[r²SCAN] La₃PtTe₂, (100)-oriented slab, with a thickness of about 9 Å, orientation given in the ordered crystal's own axes: DOS near EF (about ±0.2 eV) = 0.829 states/eV per atom
[WC] MgRh2Si (Cmcm), (001) surface, 10.5 Å film: DOS near EF (about ±0.2 eV) = 0.455 states/eV per atom
[vdW-DF-cx] Ca2MgNi2 (Immm): DOS near EF (about ±0.2 eV) = 0.491 states/eV per atom
[r²SCAN] TaMn₅Al₄ (P4/mmm), (110) facet, d_slab = 8.4 Å: DOS near EF (about ±0.2 eV) = 0.575 states/eV per atom, electron spin polarization in an energy window around EF = -25.81 %, largest single-site spin moment (m_max) = 3.720 μB
[MS-B86bl] Pd₅Te (C2/m), (110) facet, d_slab = 9.2 Å: DOS near EF (about ±0.2 eV) = 0.674 states/eV per atom
[HISS] Mg2Sc6N (Fm-3m), (111) surface, 5.2 Å film: DOS near EF (about ±0.2 eV) = 0.818 states/eV per atom
[vdW-DF2] Y₅Bi₄Se (I4/m): DOS near EF (about ±0.2 eV) = 0.264 states/eV per atom
[LDA] V₂ZnN (R-3m), (11-20) facet, d_slab = 8.6 Å: DOS near EF (about ±0.2 eV) = 0.751 states/eV per atom